First-principles data

Crystal	Space group	System	Functional	Remark	ΔE_f [eV]
trigonal SnGeSi₁₀	P3m1	neutral germanium-on-silicon antisite (site 5 of 10), pure-element reservoirs, 48-atom supercell	r2SCAN	-	0.0
trigonal Hf₂PdNi₃Al₂	P3m1	neutral nickel-on-aluminum antisite (next to 6 Ni), pure-element reservoirs, 32-atom supercell	mBEEF	doubtful: it includes the strain energy of another functional's geometry	1.6
orthorhombic SrMg₂Ti₂O₇	Imm2	neutral oxygen self-interstitial, pure-element reservoirs, 24-atom supercell	SOGGA	doubtful: it includes the strain energy of another functional's geometry	1.1
tetragonal CsRbLi₂Se₂	P4mm	neutral missing selenium atom (site 2 of 2), pure-element reservoirs, 48-atom supercell	HSE06	doubtful: it includes the strain energy of another functional's geometry	4.8
rhombohedral Y₃Mn₃S₈	R3̄m	neutral missing yttrium atom, pure-element reservoirs, 28-atom supercell	LDA	not the ground state; doubtful: it includes the strain energy of another functional's geometry	7.8
Ba2MgAg3Zn4	P-4m2	neutral Zn interstitial, 30-atom cell, from the pure elements	SOGGA	doubtful: it includes the strain energy of another functional's geometry	0.2
Zr2Pd9Al	P4/mmm	neutral Al-on-Pd antisite (site 3 of 4), 24-atom cell, from the pure elements	r2SCAN+SOC	doubtful: it includes the strain energy of another functional's geometry	1.0
tetragonal Ca₂Ir₂GeSi	P4mm	neutral iridium-on-germanium antisite, pure-element reservoirs, 24-atom supercell	MACE-MPA-0 (machine-learned potential)	-	2.0
trigonal ZrCuSn	P31m	neutral copper-on-zirconium antisite, pure-element reservoirs, 27-atom supercell	PBEsol	-	1.4
ZrWMo2S8	P-6m2	neutral Mo vacancy, 36-atom cell, from the pure elements	r2SCAN+SOC	doubtful: it includes the strain energy of another functional's geometry	6.1
Pb6S5Te	C2/m	neutral Pb vacancy (site 1 of 2), 36-atom cell, from the pure elements	HSE06	doubtful: it includes the strain energy of another functional's geometry	2.6
orthorhombic Cs₂AgAs	Cmcm	neutral cesium self-interstitial, pure-element reservoirs, 32-atom supercell	HSE06	doubtful: it includes the strain energy of another functional's geometry	2.8
tetragonal MnAu₅Cu	P4/mmm	neutral interstitial carbon, pure-element reservoirs, 28-atom supercell	HSE06	doubtful: it includes the strain energy of another functional's geometry	4.4
trigonal CsPdO₆I	P312	neutral missing oxygen atom, pure-element reservoirs, 27-atom supercell	PBEsol	-	1.8
monoclinic Cu₂HgSiS₂Se₂	C2	neutral missing sulfur atom, pure-element reservoirs, 32-atom supercell	r2SCAN	-	2.0
tetragonal Ba₄PBiO	I4mm	neutral missing phosphorus atom, pure-element reservoirs, 35-atom supercell	MACE-MPA-0 (machine-learned potential)	-	2.8
rhombohedral La₈As₃P₃N	R3̄m	neutral missing lanthanum atom (6-fold site), pure-element reservoirs, 30-atom supercell	r2SCAN	-	5.5
monoclinic YInGeS₄	P2₁	neutral missing indium atom, pure-element reservoirs, 28-atom supercell	PET-MAD-S 1.6 (machine-learned potential)	-	1.0
cubic TiMn₂	Fd3̄m	neutral missing manganese atom, manganese-rich, 24 atoms/cell	PET-OMat-S (machine-learned potential)	-	2.2
tetragonal Cd₃Se₂Te	I4̄m2	neutral tellurium-on-selenium antisite, pure-element reservoirs, 30-atom supercell	PBEsol	-	0.4
ScSe	P63/mmc	neutral Se vacancy (site 2 of 2), 32-atom cell, Sc-rich	PBEsol	-	0.8
orthorhombic selenium	P2₁2₁2₁	neutral vacancy (site 4 of 4), pure-element reservoirs, 32-atom supercell	r2SCAN+D3(BJ)	-	0.2
double perovskite Ca₂OsInO₆	-	neutral missing calcium atom, pure-element reservoirs, 40-atom supercell	PBEsol	not the ground state	5.9
tetragonal Y₂PtNiC	P4/mmm	neutral missing platinum atom, pure-element reservoirs, 30-atom supercell	MACE-MPA-0 (machine-learned potential)	-	2.1
cubic MoCo₂Al	Fm3̄m	neutral molybdenum-on-cobalt antisite, pure-element reservoirs, 32-atom supercell	PET-OMat-S (machine-learned potential)	-	0.5
monoclinic YAg₇Al₅	C2	neutral silver-on-aluminum antisite (site 1 of 3), pure-element reservoirs, 26-atom supercell	r2SCAN+SOC	doubtful: it includes the strain energy of another functional's geometry	0.0
tetragonal Ag₃CuIn₈	P422	neutral missing silver atom (site 3 of 3), pure-element reservoirs, 24-atom supercell	r2SCAN+SOC	doubtful: it includes the strain energy of another functional's geometry	0.4
orthorhombic InGa₂N₂As	Imm2	neutral missing gallium atom (next to 2 N), pure-element reservoirs, 30-atom supercell	r2SCAN+SOC	doubtful: it includes the strain energy of another functional's geometry	0.7
Sc8Te	P-62m	neutral Sc vacancy (11-fold site), 27-atom cell, Sc-rich	r2SCAN+D3(BJ)-ATM+SOC	doubtful: it includes the strain energy of another functional's geometry	2.1
hexagonal Ni₅Ge₃	P6₃/mcm	neutral missing nickel atom (8-fold site), nickel-rich, 32 atoms/cell	MS-B86bl	doubtful: it includes the strain energy of another functional's geometry	0.5
Ti2Se3	P-31c	neutral Ti vacancy (site 2 of 3), 40-atom cell, Ti-rich	PBEsol	-	2.0
monoclinic Hf₃Cu₂Zn₉	C2/m	neutral interstitial oxygen, pure-element reservoirs, 28-atom supercell	MACE-MPA-0 (machine-learned potential)	-	-3.2